LiMn₃O₄ [Immm, No. 71] by r2SCAN+U => atomic volume 10 Å³ per atom
Li₂B₂O₃F₂ [R32, No. 155] by r²SCAN => volumetric mass density 2.45 g/cm³, E_coh per atom 5.62 eV atom⁻¹
NaBrF₄ [I4/mcm, No. 140] by r²SCAN => volumetric mass density 3.50 g/cm³, energy relative to competing phases -80 meV atom⁻¹, E_coh per atom 2.66 eV atom⁻¹
InAlN2 [I-42d] by r²SCAN => volumetric mass density 5.54 g/cm³, energy relative to competing phases 35 meV atom⁻¹, E_coh per atom 4.72 eV atom⁻¹